trigonal francium rubidium silver telluride FrRbAg2Te2 (P-3m1)
functional: r2SCAN+rVV10
valence-band hole effective mass within the ab plane: 0.26 m₀
hole eff. mass (c direction): 6.1 m₀

monoclinic zirconium manganese phosphide ZrMn5P3 (P2_1/m)
functional: r²SCAN
plasma frequency: 2.19 eV
rms band velocity at the Fermi level: 2.30 ×10⁵ m/s
ρλ: 25.7 ×10⁻¹⁶ Ω m²
ħω_p,min: 2.01 eV
maximum Drude plasma frequency: 2.42 eV
ρλ product along the best axis: 21.1 ×10⁻¹⁶ Ω m²

rhombohedral hafnium indium nitride Hf2InN (R3m)
functional: r²SCAN
electronic density of states N(EF) with SO coupling: 0.34 per eV per atom

hexagonal intermetallic TbPt2In (P6_3/mmc)
functional: r²SCAN
real part of the relative permittivity at 633 nm: -4.0
imaginary permittivity ε″ at 633 nm: 13